First-principles data

| Compound | Method | Result |
|---|---|---|
| AgAlS2(103) with a Pd3B(010) overlayer | r²SCAN+rVV10 | shortest distance across 2.35 Å; interface dipole -1.31 eV |
| LaSb5O12(10-14) with a Cu6Sn5(100) overlayer | r²SCAN+rVV10 | shortest distance across 2.00 Å; interface dipole -0.173 eV |
| Fm-3m Ag(111) on Fm-3m NaH(100) | r²SCAN+rVV10 | shortest distance across 2.10 Å; interface dipole 2.43 eV |
| Cmcm NiB(010) on F-43m GaN(100) | r²SCAN+rVV10 | shortest distance across 1.38 Å; interface dipole -2.05 eV |
| CuNbO3(111) with an Au(100) overlayer, fit 3 | r²SCAN+rVV10 | shortest distance across 2.23 Å; interface dipole -0.277 eV |
| BaF2(111) with a TbHg(100) overlayer | r²SCAN+rVV10 | shortest distance across 2.26 Å; interface dipole 2.08 eV |
| TiNiSn(110) with a TiN(100) overlayer, fit 2 | r²SCAN+rVV10 | shortest distance across 2.10 Å; interface dipole -1.59 eV |
| CdO(100) with a VN(100) overlayer | r²SCAN+rVV10 | shortest distance across 2.03 Å; interface dipole -0.130 eV |
| RbLuSe2(11-20) with a NdS(100) overlayer, fit 2 | r²SCAN+rVV10 | shortest distance across 2.85 Å; interface dipole -0.0549 eV |
| La2SiO5(10-1) with a Mg(10-11) overlayer | r²SCAN+rVV10 | shortest distance across 2.04 Å; interface dipole 1.66 eV |
| ScCl3(0001) with a hexagonal La(0001) overlayer | r²SCAN+rVV10 | shortest distance across 3.11 Å; interface dipole -0.946 eV |
| Cs2PbCl6(100) with a hexagonal NbN(10-10) overlayer | r²SCAN+rVV10 | shortest distance across 3.00 Å; interface dipole 0.260 eV |
| Bi2TeO5(100) with an YSi(111) overlayer, fit 2 | r²SCAN+rVV10 | shortest distance across 2.12 Å; interface dipole 0.257 eV |
| SiO2(110) (I-42d) with a NiGe(001) overlayer | r²SCAN+rVV10 | shortest distance across 1.81 Å |
| Im-3m W(110) on Fm-3m CaSe(100), fit 2 | r²SCAN+rVV10 | shortest distance across 2.76 Å; interface dipole 2.29 eV |
| P-3m1 PdTe2(0001) on P-3m1 MgBe2N2(10-11) | r²SCAN+rVV10 | shortest distance across 2.89 Å; interface dipole 0.778 eV |
| C2/m Pt3Si(10-1) on Cmce BaB2Se6(001) | r²SCAN+rVV10 | shortest distance across 2.41 Å; interface dipole 0.305 eV |
| Pnma Co2Si(001) on Fm-3m HfO2(111) | r²SCAN+rVV10 | shortest distance across 1.79 Å; interface dipole 0.312 eV |
| I41md TaP(101) on Pm-3m RbCaF3(100) | r²SCAN+rVV10 | shortest distance across 2.10 Å; interface dipole 2.63 eV |
| Ba2ZnN2(110) with a PtIn2(110) overlayer | r²SCAN+rVV10 | shortest distance across 2.17 Å; interface dipole 2.31 eV |
| TiPtGe(110) with a NbSe2(0001) overlayer | r²SCAN+rVV10 | shortest distance across 2.48 Å; interface dipole 1.64 eV |
| Cs2S(001) with a Nb(100) overlayer, fit 4 | r²SCAN+rVV10 | shortest distance across 2.61 Å; interface dipole 3.05 eV |
| SrSnO3(001) with a LuPd(110) overlayer | r²SCAN+rVV10 | shortest distance across 2.06 Å; interface dipole -0.597 eV |
| R-3m PtCoO2(0001) on R-3m Bi2Se3(0001) | r²SCAN+rVV10 | shortest distance across 2.37 Å; interface dipole 0.674 eV |
| BeO(10-10) with a Nb3Sn(100) overlayer | r²SCAN+rVV10 | shortest distance across 2.08 Å; interface dipole 0.493 eV |
| cubic La2O3(110) with a MoSi2(001) overlayer | r²SCAN+rVV10 | shortest distance across 1.64 Å; interface dipole 2.56 eV |
| InTaO4(110) with a Cu2GeTe3(010) overlayer | r²SCAN+rVV10 | shortest distance across 1.97 Å; interface dipole -0.0985 eV |
| BaS(100) with a NbAs(101) overlayer, fit 2 | r²SCAN+rVV10 | shortest distance across 2.52 Å; interface dipole 2.47 eV |
| Ba3SiO5(001) with a Sc3InN(100) overlayer | r²SCAN+rVV10 | shortest distance across 1.88 Å; interface dipole 3.37 eV |
| AlInN2(010) [wurtzite (10-10)] with a Nb2AlC(10-10) overlayer | r²SCAN+rVV10 | shortest distance across 1.87 Å; interface dipole -0.0288 eV |
| TiCoSb(110) with an Ag(110) overlayer, fit 3 | r²SCAN+rVV10 | shortest distance across 2.58 Å; interface dipole -0.00123 eV |
| TiPtGe(100) with a FePt(001) overlayer | r²SCAN+rVV10 | shortest distance across 2.46 Å; interface dipole 0.778 eV |